First-principles data

A vacancy of Al next to a vacancy of O in alpha-Al2O3 (space group R-3c) (charge -1, atom: Al with 6 O at 1.83 to 1.98 Å, 2.4 Å from the defect) was studied in PBEsol ΔSCF on r2SCAN geometries (remark: such values missed their lab check, which had only other elements), where its Al 2p core-level binding energy shift from the defect-free crystal equals -1.09 eV.

the gas-phase ion-pair formation e⁻ + RhCp(CO)(N2) → RhCp(CO)⁻ + N2⁺ + e⁻ was studied in B2GP-PLYP-D3(BJ)//ωB97X-D3(BJ) (remark: not checked against measurements), where its reaction threshold energy from thermochemistry at 0 K equals 15.14 eV.

Within a mean-field microkinetic model on r2SCAN+rVV10//rev-vdW-DF2 (worse than guessing on published processes), Ru deposition on an Ru(0001) substrate by thermal ALD with sequential exposures to Ru(MeNC(Me)NMe)2(CO)<sub>2</sub> and NH<sub>3</sub> (doses: 10 Pa for 2 s then 100 Pa for 10 s, with 5 s purges, Me-amd: N,N'-dimethylacetamidinate) (remark: this model missed its lab check; the model has no sink for the precursor's carbon, so any that stays limits growth; no sign that the precursor is stable) is found to have an upper temperature limit of the ALD window (scanned from 50 to 400 °C) of 400 °C.

H at the grain boundary of a Σ5 (001) twist bicrystal of fcc Rh (interstitial, 2.77 solute atoms per nm²) was studied in LAK + Landauer transport (remark: the same calculation in r2SCAN missed its lab check on pure metals' clean boundaries; may not be converged), where its solute contribution to the specific grain boundary resistance equals 0.020 fΩ m², its RA equals 0.396 fΩ m², its average probability of electron reflection equals 48.7 % and its Landauer conductance per unit cross-sectional area equals 1.231 ×10¹⁵ S/m².

*AlClI<sub>2</sub> → *AlI<sub>2</sub> + *Cl on the Al/Co-terminated CoAl(110) facet was studied in harmonic transition-state theory on rev-vdW-DF2 (remark: this method missed its lab check on barriers; an adsorbate has partly split), where its log10(k<sub>f</sub>/s⁻¹) at 200 °C equals 1.9, its log10(k<sub>f</sub>/s⁻¹) at 300 °C equals 3.8 and its log10(k<sub>f</sub>/s⁻¹) at 400 °C equals 5.2.

an isolated pair of neutral N and Ru atoms (lowest electronic state found, classical scattering by the repulsive part of the potential, by centre-of-mass energy) was studied in scalar-relativistic CCSD(T) (remark: not checked against measurements), where its MTCS at 100 eV equals 2.35 Å², its MTCS at 300 eV equals 1.49 Å², its MTCS at 1000 eV equals 0.753 Å² and its MTCS at 3000 eV equals 0.336 Å².

O_i near the a-Al<sub>2</sub>O<sub>3</sub>/a-InGa<sub>3</sub>Zn<sub>2</sub>O<sub>8</sub> interface (1.2 Å into the amorphous Al2O3 from interface 2, bonded to 1 Ga + 1 O + 1 Zn at charge +2, bonded to 2 Al + 1 Zn at charge -2) was studied in r²SCAN (remark: one site in one model; a metastable level in HSE06; the glass itself may hold the carrier; includes a wider rearrangement of the stack; not converged with the cell's size; the same calculation in HSE06 missed its lab check), where its defect level (-1/-2) above E<sub>V</sub> of a-InGa<sub>3</sub>Zn<sub>2</sub>O<sub>8</sub> equals 1.07 eV.

An O atom (bonded to 4 In at 2.04 to 2.29 Å) in In<sub>2</sub>O<sub>3</sub> (amorphous) (defect-free, quenched sample 1) was studied in r²SCAN (remark: such values missed their lab check; a learned potential made the glass), where its ¹⁷O quadrupole coupling constant (C_Q) equals -3.91 MHz and its quadrupolar asymmetry equals 0.18.

Within r²SCAN, the Co vacancy on Si-terminated fluorite CoSi2(111) (ideal cut, lowest-energy termination) (remark: not checked against measurements; this ideal face wouldn't be stable in equilibrium) is found to have an effective formation energy (stoichiometric bulk reference, 300 °C) of 0.10 eV.

The reaction Si-O + HF → Si-F + H-O of one molecule with one Si-O bond in amorphous phase of Si<sub>4</sub>O<sub>5</sub>N<sub>2</sub> (at one 1.64 Å bond picked for a low transition state, with the attacked Si bonded to 3 O and 1 N, and the leaving O to 2 Si at an angle of 125° to the bond) was studied in PBE0-D3(BJ) on r2SCAN+rVV10 geometries (remark: barely checked against measurements; a learned potential made the glass; probably about 0.2 eV too low, to judge by coupled cluster on molecules; the attacked bond doesn't fully break), where its reaction barrier measured from the free molecule and the empty glass equals 0.42 eV and its transition-state energy above the molecule's lowest state beside the bond equals 0.60 eV.

Within RPBE + transition-state theory with r2SCAN vibrations, orthorhombic Rh<sub>2</sub>Si (space group Pnma) (stoichiometric crystal) (remark: the same calculation in r2SCAN missed its lab check on diffusion in compounds; a lower path may exist) is found to have a -d ln D/d(1/k<sub>BT</sub>) at 300 °C, D being the net-transport (not tracer) diffusivity of Si along a of 3.80 eV, a base-10 logarithm of the net-transport diffusion coefficient of silicon along [100], as distinct from its tracer value, in cm²/s at 100 °C of -51.1, a base-10 logarithm of the net-transport diffusion coefficient of silicon along [100], as distinct from its tracer value, in cm²/s at 300 °C of -33.2 and a base-10 logarithm of the net-transport diffusion coefficient of silicon along [100], as distinct from its tracer value, in cm²/s at 400 °C of -28.3.

Within RPBE on rescaled r2SCAN geometries, (111) cleavage through a layer of substitutional As on Cu sites in cubic Cu (space group Fm-3m) (4.52 As per nm² or 1 per 4 primitive cells of the plane, neutral cell, cut between atomic planes 2.06 Å apart) (remark: the same calculation in r2SCAN missed its lab check) is found to have a segregation energy per As atom from the bulk to the relaxed fracture surface (negative for an embrittler) of -0.97 eV and a change in relaxed work of separation ΔW<sub>sep</sub>/W<sub>sep</sub>,0 relative to the pure crystal of -29.9 %.